| formula | symmetry | case | theory | density of electronic states g(E) within roughly 0.2 eV on either side of the Fermi level [states/eV per atom] |
|---|---|---|---|---|
| Ta3PtN | No. 47 | in the unit cell of V3PtN | r²SCAN | 0.562 |